Formula  System  Method  Remark  Result
wurtzite-structure GaN containing 4.17 at.% strontium and 4.17 at.% germanium relative to total cations  cell and ions relaxed to zero stress, single Ga$_{44}$Sr$_2$Ge$_2$N$_{48}$ SQS cell  r2SCAN+rVV10  -  effective coordination number of N 3.8; mean bond length at N sites 1.946 Å
initially bare tetragonal SrTiO3(001), SrO-ended, after replacing 9.9 O per nm² by S  1.21 nm² cell  r2SCAN+rVV10  from a provisional projection; the slab may be too thin; this coverage is unstable against its neighbours, or a lower structure was missed  mean sulfur–titanium ICOHP for newly added sulfur bonded to 4 strontium and 1 titanium -3.06 eV; ⟨ICOBI⟩_S–Ti bond order for added S with 4 Sr and 1 Ti neighbours 0.72; mean ICOHP of the S–Sr bonds of added S with 4 Sr and 1 Ti neighbors -1.11 eV; avg. S–Sr ICOBI, added S coordinated by 4 Sr and 1 Ti atoms 0.15